{"formula": "SrBiO2Cl", "sg": "P21/m", "case": "(010) surface, 6.3 Å film", "xc": "HSEsol", "electron affinity [eV]": 1.59}
{"formula": "M-YTaO₄", "sg": "C2/c, #15", "case": "(1 1 0) surface, 14.2 Å film", "xc": "LDA", "electron affinity [eV]": 1.75}